the reaction chain-C6* → 2 CCC* on Al/Ni-terminated NiAl(110) (chain-C6: a chain of bare carbon atoms) was studied in harmonic transition-state theory on optB88-vdW//rev-vdW-DF2 (remark: the same calculation in rev-vdW-DF2 missed its lab check on barriers), where its log10(k_f/s⁻¹) at 200 °C equals -2.9, its log10(k_f/s⁻¹) at 300 °C equals -0.4, its log10(k_f/s⁻¹) at 400 °C equals 1.4 and its log10 k_b (s⁻¹ per site, unit coverages) at 300 °C equals 5.9.
Within harmonic transition-state theory on RPBE//rev-vdW-DF2, the reaction CHCHCHC* → CHCHC* + CH* on Al-terminated RuAl(100) is found to have a log10(k_f/s⁻¹) at 200 °C of -2.3, a log10(k_f/s⁻¹) at 300 °C of 0.4, a log10(k_f/s⁻¹) at 400 °C of 2.3 and a log10 k_b (s⁻¹ per site, unit coverages) at 300 °C of 5.1.
CH₃CHCH₂* → CH₂CHCH₂* + H* on Ir(211) was studied in harmonic transition-state theory on r²SCAN+rVV10//rev-vdW-DF2 (remark: the same calculation in rev-vdW-DF2 missed its lab check on barriers), where its log10(k_f/s⁻¹) at 200 °C equals 12.8, its log10(k_f/s⁻¹) at 300 °C equals 12.8, its log10(k_f/s⁻¹) at 400 °C equals 12.8, its log10 k_b (s⁻¹ per site, unit coverages) at 300 °C equals 3.7 and its log₁₀ of the surface reaction probability per collision from the gas phase at 300 °C equals 0.0.
Within harmonic transition-state theory on r²SCAN+rVV10//rev-vdW-DF2, the elementary step CH₃CH* → CH₂CH* + H* over the silicon-terminated (021) facet of C49-phase TiSi₂ (axis convention a < c < b) (remark: the same calculation in rev-vdW-DF2 missed its lab check on barriers) is found to have a log10(k_f/s⁻¹) at 200 °C of 7.3, a log10(k_f/s⁻¹) at 300 °C of 8.2, a log10(k_f/s⁻¹) at 400 °C of 8.9 and a log10 k_b (s⁻¹ per site, unit coverages) at 300 °C of 5.8.
Within harmonic transition-state theory on rev-vdW-DF2, the reaction SiBr* → Br* + Si* on Si-terminated TiSi(210) (axes b < c < a) (remark: this method missed its lab check on barriers) is found to have a log10(k_f/s⁻¹) at 200 °C of 12.0, a log10(k_f/s⁻¹) at 300 °C of 12.1, a log10(k_f/s⁻¹) at 400 °C of 12.2 and a log10 k_b (s⁻¹ per site, unit coverages) at 300 °C of 9.7.
Within harmonic transition-state theory on optB88-vdW//rev-vdW-DF2, the reaction WCl2* + H* → WCl* + HCl* on W(110) (remark: the same calculation in rev-vdW-DF2 missed its lab check on barriers; only an estimate, as no saddle converged) is found to have a log10 of the forward rate constant in s⁻¹ at 200 °C, per site at unit coverages of -13.4, a log10 of the forward rate constant in s⁻¹ at 300 °C, per site at unit coverages of -8.3, a log10 of the forward rate constant in s⁻¹ at 400 °C, per site at unit coverages of -4.7 and a log10 k_b (s⁻¹ per site, unit coverages) at 300 °C of 10.8.
Within harmonic transition-state theory on rev-vdW-DF2, the reaction COH* → OH* + C* on Mo/Si-terminated tetragonal MoSi2(110) (remark: this method missed its lab check on barriers) is found to have a log10(k_f/s⁻¹) at 200 °C of 4.0, a log10(k_f/s⁻¹) at 300 °C of 5.5, a log10(k_f/s⁻¹) at 400 °C of 6.6 and a log10 k_b (s⁻¹ per site, unit coverages) at 300 °C of -0.7.
Within harmonic transition-state theory on RPBE//rev-vdW-DF2, the CH₃CH₂CH₂* → CH₃CH₂CH* + H* step on the Ni-terminated δ-Ni₂Si(100) slab (axes b < a < c) is found to have a log10(k_f/s⁻¹) at 200 °C of 6.3, a log10(k_f/s⁻¹) at 300 °C of 7.5, a log10(k_f/s⁻¹) at 400 °C of 8.3 and a log10 k_b (s⁻¹ per site, unit coverages) at 300 °C of 9.9.
Within harmonic transition-state theory on RPBE//rev-vdW-DF2, the reaction Ru(EtCp)(dmpd)* + O* → Ru(cyclo[C(CH2CH2)CHCHCHCH])(dmpd)* + OH* on Ru(10-11) (dmpd: 2,4-dimethylpentadienyl) is found to have a log10 of the forward rate constant in s⁻¹ at 200 °C, per site at unit coverages of -1.6, a log10 of the forward rate constant in s⁻¹ at 300 °C, per site at unit coverages of 0.8, a log10 of the forward rate constant in s⁻¹ at 400 °C, per site at unit coverages of 2.5 and a log10 k_b (s⁻¹ per site, unit coverages) at 300 °C of -13.2.
Within harmonic transition-state theory on RPBE//rev-vdW-DF2, the TaN(101̄1) surface reaction Ta(NH)Br₅* → Ta(NH)Br₄* + Br* (ε phase, N-terminated slab) is found to have a log10(k_f/s⁻¹) at 200 °C of 12.3, a log10(k_f/s⁻¹) at 300 °C of 12.3, a log10(k_f/s⁻¹) at 400 °C of 12.3 and a log10 k_b (s⁻¹ per site, unit coverages) at 300 °C of -13.0.
Within harmonic transition-state theory on RPBE//rev-vdW-DF2, the reaction W((CH3)3CN)2(N(CH3)2)2* → W((CH3)3CN)2(N(CH3)2)* + N(CH3)2* on Si-terminated tetragonal WSi2(112) is found to have a log10(k_f/s⁻¹) at 200 °C of 7.3, a log10(k_f/s⁻¹) at 300 °C of 8.3, a log10(k_f/s⁻¹) at 400 °C of 9.1, a log10 k_b (s⁻¹ per site, unit coverages) at 300 °C of -5.8 and a log₁₀ of the surface reaction probability per collision from the gas phase at 300 °C of -15.4.
Within harmonic transition-state theory on optB88-vdW//rev-vdW-DF2, the cleavage reaction N₂H₄(a) → 2 NH₂(a) on the NH-covered Mo(110) facet (12.5 NH per square nanometre) (simulation cell of 1.12 nm² in the surface plane) (remark: the same calculation in rev-vdW-DF2 missed its lab check on clean surfaces' barriers; the barrier may be too high, as the path starts above the reactants' lowest state) is found to have a log10(k_f/s⁻¹) at 200 °C of 1.8, a log10(k_f/s⁻¹) at 300 °C of 3.7, a log10(k_f/s⁻¹) at 400 °C of 5.0, a log10 k_b (s⁻¹ per site, unit coverages) at 300 °C of -16.6 and a log10 of the unblocked reaction probability per gas-surface encounter at 300 °C (no blocking by the layer) of -6.8.